First-principles data

iron vanadium silicide (FeV2Si2) (#127) by PBEsol => density of electronic states g(E) within roughly 0.2 eV on either side of the Fermi level 0.710 states/eV per atom, electron spin polarization in an energy window around EF -22.41 %, highest spin moment of any atom 1.196 Bohr magnetons
intermetallic RhAg6 (#139) by HSE06 => density of electronic states g(E) within roughly 0.2 eV on either side of the Fermi level 0.308 states/eV per atom, electron spin polarization in an energy window around EF -23.74 %, highest spin moment of any atom 0.851 Bohr magnetons
intermetallic Ni3AgIn4 (#229) by WC => density of electronic states g(E) within roughly 0.2 eV on either side of the Fermi level 0.379 states/eV per atom
intermetallic TaTi3 (#139) by PBEsol => density of electronic states g(E) within roughly 0.2 eV on either side of the Fermi level 1.553 states/eV per atom, mean magnitude of the group velocity on the Fermi surface 3.043 10⁵ m/s, Voigt–Reuss–Hill shear modulus 24.38 GPa, Hill Young's modulus EH 69.02 GPa, stiffness matrix element C11 137.9 GPa, stiffness matrix element C12 134.0 GPa
intermetallic Ta5Mn4Ir (#123), +1.2% uniaxial deformation along [110] by HSE06 => density of electronic states g(E) within roughly 0.2 eV on either side of the Fermi level 0.411 states/eV per atom
intermetallic LaCo (#194) by PBEsol+SOC => density of electronic states g(E) within roughly 0.2 eV on either side of the Fermi level 0.707 states/eV per atom, highest spin moment of any atom 0.689 Bohr magnetons, maximum on-site orbital magnetic moment (absolute value) 0.027 Bohr magnetons
intermetallic NbW5 (#12) by HSE12s => density of electronic states g(E) within roughly 0.2 eV on either side of the Fermi level 0.299 states/eV per atom
intermetallic NbAl3 (#221) by PBEsol+SOC => density of electronic states g(E) within roughly 0.2 eV on either side of the Fermi level 0.549 states/eV per atom
intermetallic NiPt3 (#221), constrained to the NiCd3 lattice by LDA (VWN) => density of electronic states g(E) within roughly 0.2 eV on either side of the Fermi level 2.067 states/eV per atom, electron spin polarization in an energy window around EF -46.40 %, highest spin moment of any atom 0.879 Bohr magnetons
lanthanum palladium indium silicide (LaPdIn2Si) (#107) by HSE06 => density of electronic states g(E) within roughly 0.2 eV on either side of the Fermi level 0.216 states/eV per atom
intermetallic Y2AuMg (#225), +1% equibiaxial strain in (111) by mBEEF => density of electronic states g(E) within roughly 0.2 eV on either side of the Fermi level 0.715 states/eV per atom, mean magnitude of the group velocity on the Fermi surface 4.040 10⁵ m/s, strain energy 1.812 meV per atom, mean in-plane stress (negative in compression) 1.211 GPa
Mo2 Pt1 Se4 Te2 (#156) by rev-vdW-DF2 => density of electronic states g(E) within roughly 0.2 eV on either side of the Fermi level 0.362 states/eV per atom
lithium hafnium chloride (LiHf2Cl6) (#162), under 0.5 GPa pressure by revTPSS => density of electronic states g(E) within roughly 0.2 eV on either side of the Fermi level 0.776 states/eV per atom
TaNbN2 (Pmma) by TM => density of electronic states g(E) within roughly 0.2 eV on either side of the Fermi level 0.182 states/eV per atom
yttrium oxide (YO2) (#136) by r2SCAN => density of electronic states g(E) within roughly 0.2 eV on either side of the Fermi level 1.773 states/eV per atom
intermetallic LaPdCuLi (#160) by r2SCAN => density of electronic states g(E) within roughly 0.2 eV on either side of the Fermi level 0.455 states/eV per atom, mean magnitude of the group velocity on the Fermi surface 4.640 10⁵ m/s